Calculated properties

At the r2SCAN meta-GGA level, the (010) surface plane of PtNa2Te2 (Cmc2_1) (slab thickness = 11.4 Å) shows a valence band maximum below the vacuum level of 4.49 eV.

At the r2SCAN meta-GGA level, the (110) surface plane of In3PdSc4 (P4/mmm) (slab thickness = 9.3 Å) shows a mean nearest-neighbour (NN) spacing of 2.959 Å, a slab thickness between the outermost nuclei of 7.091 Å and a minimum distance between any two atoms of 2.623 Å.

According to DFT (PBEsol), the (100) surface plane of Co2CuSrF8 (Cmmm) (slab thickness = 10.2 Å) has a vacuum work function of 5.88 eV.

According to r2SCAN meta-GGA, NiRh5Ir4 (P4/mmm) has a unit-cell edge length a of 2.694 Å, a length of lattice vector c of 18.80 Å, a density of 16.34 g/cm^3, a mean nearest-neighbour (NN) spacing of 2.660 Å and a minimum distance between any two atoms of 2.594 Å.

At the r2SCAN meta-GGA level, the (001) surface plane of Ni5Pd2Co (Immm) (slab thickness = 15.0 Å) shows a surface formation energy of 2.13 J/m2.

At the optB88-vdW level, OsCs2Cl4Br2 (I4/mmm) shows a D(E) averaged from about 0.4 eV below to about 0.4 eV above EF of 0.472 states/eV per atom, a spin polarization near EF of -80.55 % and a largest local magnetic moment (spin contribution) of 1.289 μ_B.

At the SevenNet-l3i5 (machine-learned potential) level, NiPtTe10 (C2/m) shows a transverse elastic wave velocity in the polycrystal of 1.146 km/s and a Debye temperature (elastic) of 122.2 K.

At the DFT-LDA level, the (001) surface of ZrNb2Mo2 (Cmcm) (9.3 Å film) shows a vacuum work function of 4.29 eV.

According to r2SCAN meta-GGA, the neutral point defect Va_Cu (site 2 of 2) in Cu3SiTe4 (I-42m) (32-atom simulation cell) has a D(E) averaged from about 0.4 eV below to about 0.4 eV above EF of 0.508 states/eV per atom.

According to r²SCAN-L, the point defect Pd_Cu in Al3Cu2La (P6/mmm) (substitution level 1/18) has a D(E) averaged from about 0.4 eV below to about 0.4 eV above EF of 0.317 states/eV per atom.

At the rMS-RPBEl level, the neutral point defect Mg_Sc (14-fold site) in Au2Sc3Mg (P4/mmm) (54-atom simulation cell) shows a D(E) averaged from about 0.4 eV below to about 0.4 eV above EF of 0.753 states/eV per atom.

According to DFT-LDA, a neutral Pd vacancy in MnPdP (P4/nmm) (24-atom cell, from the pure elements) (remark: doubtful: it includes the strain energy of another functional's geometry) has a defect formation energy of 1.66 eV.

According to DFT (PBEsol), the (100) surface plane of perovskite HfSrS3 (slab thickness = 10.6 Å) has an EA of 4.49 eV.

According to r2SCAN meta-GGA, the point defect Ag_Au in CoAuS2 (P2/c) (substitution level 1/8) has a substitutional energy of -0.11 eV.

At the DFT (PBEsol) level, SrAu2Cu (R-3m) shows a D(E) averaged from about 0.2 eV below to about 0.2 eV above EF of 0.284 states/eV per atom, a ⟨vF⟩ of 7.796 10⁵ m/s, a G_VRH of 28.42 GPa, a Hill-averaged Young's modulus of 74.40 GPa, a C11 of 130.1 GPa and a C12 of 55.29 GPa.

According to HSE06 hybrid DFT, the (001) surface plane of V2TiSi6 (C222) (slab thickness = 19.1 Å) (remark: doubtful: it includes the strain energy of another functional's geometry) has a surface formation energy of 2.48 J/m2.

At the r2SCAN meta-GGA level, the neutral point defect Va_Ni (next to 4 Fe, 6 Ni and 2 Pt) in Ni7Pt2Fe3 (P4/mmm) (pure-element reservoirs, 48-atom supercell) shows a defect formation energy of 1.66 eV.

According to AM05, the neutral point defect Va_Bi in Bi2Lu2Cs2S (I4/mmm) (pure-element reservoirs, 35-atom supercell) (remark: doubtful: it includes the strain energy of another functional's geometry) has a defect formation energy of 1.98 eV.

According to r2SCAN meta-GGA, the neutral point defect In_i in In8Mg4Ba (C2/m) (26-atom simulation cell) (remark: doubtful) has a D(E) averaged from about 0.4 eV below to about 0.4 eV above EF of 0.371 states/eV per atom.

At the r2SCAN meta-GGA level, the point defect Bi_Sn in SnIn2AgAu2 (P-4m2) (substitution level 1/4) shows a substitutional energy of 0.27 eV.

According to r2SCAN meta-GGA, the neutral point defect Va_Zn (next to 2 Ag and 10 Zn) in Zn5Ag (P-62m) (36-atom simulation cell) has an average displacement of first-nearest-neighbor atoms away from the defect site of -0.054 Å and a displacement d_max of the most displaced host atom of 0.081 Å.

According to DFT (PBEsol), the (100) surface plane of Sn2SbSe4 (Fdd2) (slab thickness = 6.9 Å) has a surface formation energy of 0.31 J/m2.

At the HSE06 hybrid DFT level, the point defect In_Al (site 2 of 3) in Al4CO4 (Cmc2_1) (substitution level 1/24) shows a calculated largest energy gap near the Fermi level of 4.878 eV and a calculated gap between the highest occupied and lowest unoccupied levels of 4.878 eV.

At the GW (G0W0@r²SCAN) level, the point defect Se_Te (site 2 of 2) in ZnCd5S4Te2 (P3m1) (substitution level 1/8) shows a calculated largest energy gap near the Fermi level of 0.697 eV and a calculated gap between the highest occupied and lowest unoccupied levels of 0.697 eV.

According to MGGAC, AgMgBa (I4/mmm) has a D(E) averaged from about 0.4 eV below to about 0.4 eV above EF of 0.768 states/eV per atom.

According to BEEF-vdW, the neutral point defect Va_Fe in FeCa3N3 (P6_3/m) (pure-element reservoirs, 28-atom supercell) (remark: doubtful: it includes the strain energy of another functional's geometry) has a defect formation energy of 3.44 eV.

At the PBEsol+SOC level, ZnIrMnTi (F-43m) shows a D(E) averaged from about 0.2 eV below to about 0.2 eV above EF of 1.201 states/eV per atom, a largest local magnetic moment (spin contribution) of 2.738 μ_B and a maximum on-site orbital magnetic moment (absolute value) of 0.104 μ_B.

According to HSEsol, the (110) surface of RhAu4 (I4/m) (13.5 Å film) has a vacuum work function of 5.26 eV.

According to DFT (PBEsol), the (11-20) surface of La2IrAg (R-3m) (8.4 Å film) has a surface formation energy of 0.98 J/m2.

According to r²SCAN+D3(BJ)-ATM+SOC, Sb substituting for Se (site 2 of 2) in NbSe2 (P63/mmc) (1 in 32) (remark: doubtful: the cells may differ in a second way, such as a distortion that only some of them made, so their differences needn't come from the stated change) has a D(E) averaged from about 0.4 eV below to about 0.4 eV above EF of 0.600 states/eV per atom.

At the HSE06 hybrid DFT level, the point defect Ge_C (next to 3 Hf and 3 V) in VHf2C3 (P-3m1) (substitution level 1/12) shows a D(E) averaged from about 0.4 eV below to about 0.4 eV above EF of 0.231 states/eV per atom.

According to r²SCAN+rVV10, the point defect Ru_Fe in Co4Fe (P-3m1) (dopant: Ru, 16.7%) (remark: doubtful: the k-mesh, or the interpolation on it, may be too coarse) has a total magnetic moment per cell of 56.57 μ_B.